Calculated properties

- Hf2Zr4Nb2CN7 in C2/m, monoclinic, close pair: DFT (r2SCAN) shortest C–C distance 3.161 Å